Simulation summary

formula	symmetry	case	method	remark	result
aeschynite-type YCrWO6	-	-	r2SCAN+U and HSE06	-	piezoelectric stress coefficient e33 maximized over crystal orientation 0.37 C/m²; longitudinal d_max 2.4 pC/N; largest shear piezoelectric strain coefficient 4.8 pC/N; unsigned hydrostatic piezo coefficient dh 0.2 pC/N; maximum longitudinal g coefficient 16.3 mV m/N; largest squared electromechanical coupling coefficient for thickness vibration 0.3 %
hexagonal Y3CuGeS7	P63	p-type conduction	r2SCAN + spin-orbit coupling	-	absolute Seebeck coefficient S(T = 300 K) at doping level N = 1e+18 cm⁻³ 566 μV K⁻¹; absolute Seebeck coefficient S(T = 300 K) at doping level N = 1e+19 cm⁻³ 369 μV K⁻¹; absolute Seebeck coefficient S(T = 300 K) at doping level N = 1e+20 cm⁻³ 185 μV K⁻¹; absolute Seebeck coefficient S(T = 300 K) at doping level N = 1e+21 cm⁻³ 46 μV K⁻¹
triclinic C10H8CoN6O4S2	P-1	-	r2SCAN+rVV10	-	frequency of the highest phonon mode 3229 1/cm; frequency of the uppermost LO branch as q → 0 3228 1/cm; average phonon frequency 930 1/cm; Debye temperature ΘD based on the mean phonon frequency ⟨ω⟩ 1783 K; width of the largest phonon bandgap 1039 1/cm; vibrational energy at 0 K 172.9 meV atom⁻¹
cubic Ni2SiO4 (nickel(II) orthosilicate)	Fd-3m	-	r2SCAN+U	-	gravimetric heat capacity (T = 300 K) 0.584 kJ/(kg K)
L12 Cu3Au	Pm-3m	-	r2SCAN	-	first moment of the normalized copper partial phonon density of states 154 1/cm; first moment of the normalized gold partial phonon density of states 107 1/cm
orthorhombic Zn2VN3	Cmc21	electron carriers	HSE06 + spin-orbit coupling	-	absolute Seebeck coefficient S(T = 600 K) at doping level N = 1e+18 cm⁻³ -559 μV K⁻¹; absolute Seebeck coefficient S(T = 600 K) at doping level N = 1e+19 cm⁻³ -362 μV K⁻¹; absolute Seebeck coefficient S(T = 600 K) at doping level N = 1e+20 cm⁻³ -178 μV K⁻¹; absolute Seebeck coefficient S(T = 600 K) at doping level N = 1e+21 cm⁻³ -60 μV K⁻¹
rhombohedral Mg2P2Se6	R-3	at 300 K	r2SCAN+rVV10	-	phonon thermal conductivity in the a direction inside one 100 nm grain 4.2 W/m-K; lattice thermal conductivity κL of an individual 100 nm crystallite along the b axis 4.2 W/m-K; lattice contribution to the thermal conductivity along c within one grain of size 100 nm 0.63 W/m-K
orthorhombic KPO2F2 (potassium difluorophosphate)	Pnma	electron carriers	HSE06 + spin-orbit coupling	-	absolute Seebeck coefficient S(T = 900 K) at doping level N = 1e+18 cm⁻³ -561 μV K⁻¹; absolute Seebeck coefficient S(T = 900 K) at doping level N = 1e+19 cm⁻³ -364 μV K⁻¹; absolute Seebeck coefficient S(T = 900 K) at doping level N = 1e+20 cm⁻³ -178 μV K⁻¹
tetragonal Cd2GeSiAs4	I-4	at 600 K	r2SCAN+rVV10	-	median phonon MFP for thermal transport 91 nm; median vg (heat carriers) 2.2 km s⁻¹; median heat-carrier lifetime 36 ps
monoclinic CaMg(PO4)F	C2/c	-	r2SCAN	-	calculated band gap 6.59 eV
rhombohedral As3Se2	R-3m	-	r2SCAN	-	(1/ρ)(dρ/dT) at 300 K 0.35 % per K; 77 K resistivity 14 μΩ·cm; 300 K resistivity of a 8 nm line along the most conductive of the three axes 81 μΩ·cm; current-weighted electron mean free path at 300 K 4.3 nm; transport relaxation time τtr (Drude model, 300 K) 7.5 fs; electronic thermal conductivity from the Wiedemann–Franz law at 300 K 11 W/m-K
monoclinic VP2O7	P21	at 600 K	r2SCAN+U	-	lattice thermal conductivity along the a axis 2.4 W/m-K; κL along b 1.6 W/m-K; κL along c 1.9 W/m-K
cubic Th3P4 (trithorium tetraphosphide)	I-43d	p-type conduction	HSE06 + spin-orbit coupling	-	max. power factor/τ (T = 300 K) 19 ×10¹⁰ W/(m K² s); max. power factor/τ (T = 600 K) 49 ×10¹⁰ W/(m K² s); max. power factor/τ (T = 900 K) 77 ×10¹⁰ W/(m K² s)
monoclinic Sr2Ag(BO3)2	C2/m	at 300 K	r2SCAN	-	median group speed of heat-carrying modes in the direction of poorest heat conduction 1.4 km s⁻¹; median lifetime of phonons carrying heat along the worst-conducting direction 3.4 ps
YMoN3	P21/m	electrons	r2SCAN + spin-orbit coupling	-	absolute Seebeck coefficient S(T = 600 K) at doping level N = 1e+18 cm⁻³ -591 μV K⁻¹; absolute Seebeck coefficient S(T = 600 K) at doping level N = 1e+19 cm⁻³ -394 μV K⁻¹; absolute Seebeck coefficient S(T = 600 K) at doping level N = 1e+20 cm⁻³ -207 μV K⁻¹; absolute Seebeck coefficient S(T = 600 K) at doping level N = 1e+21 cm⁻³ -77 μV K⁻¹
C2H2BrN3Zn	P21/c	holes	HSE06 + spin-orbit coupling	The holes are so heavy that they may hop rather than move in bands, which the calculation assumes	absolute Seebeck coefficient S(T = 900 K) at doping level N = 1e+18 cm⁻³ 827 μV K⁻¹; absolute Seebeck coefficient S(T = 900 K) at doping level N = 1e+19 cm⁻³ 629 μV K⁻¹; absolute Seebeck coefficient S(T = 900 K) at doping level N = 1e+20 cm⁻³ 430 μV K⁻¹; absolute Seebeck coefficient S(T = 900 K) at doping level N = 1e+21 cm⁻³ 230 μV K⁻¹